* CHOH(ads) on I-precovered Mo(321) with an I areal density of 5.4 × 10^14 cm⁻², 1.11 nm² cell: rev-vdW-DF2 shortest adsorbate-to-substrate C–Mo bond distance 2.12 angstrom, shortest adsorbate-to-substrate O–Mo bond distance 2.20 angstrom, r(C–H) within the adsorbate 1.10 angstrom, r(C–O) within the adsorbate 1.60 angstrom, r(O–H) within the adsorbate 0.98 angstrom